Calculations on InCl3 (P63/mmc, no. 194) with DFT-HSE06 yield a theoretical VBM–CBM gap of 4.3 eV.
With PBE0, we obtain for Ca7PdF16 (R-3m, no. 166) (remark: the magnetic order is undecided) a maximum local magnetic moment of 1.52 μB, a μ_0M_s of 0.07 T and an energetic preference for ferromagnetism over the lowest-lying alternative ordering of 0.0 meV per magnetic atom.
Calculations on LaGeBO5 (P3121) with r²SCAN+U ΔSCF, scaled to measurement yield a predicted lowest Ce³⁺ 4f → 5d excitation energy of 4.44 eV.
With DFT-r2SCAN, we obtain for CsSrH3 (Pm-3m) an average volume per atom of 23 Å3/atom.
With DFT-HSE06, we obtain for Ba2GeP2 (P21/c, no. 14) a theoretical VBM–CBM gap of 0.9 eV.
With r²SCAN+rVV10, we obtain for a (001) slab of Cs2Ag2ZrTe4 (C222, no. 21) a surface energy of 0.4 J/m^2.
Calculations on BiScSe3 (Pnma, no. 62) with r²SCAN+rVV10 yield an average volume per atom of 27 Å3/atom.
Calculations on BaHfF6 (Cmme, no. 67) with DFT-r2SCAN yield a modulus of rigidity (G) of 29 GPa and a tensile modulus of 75 GPa.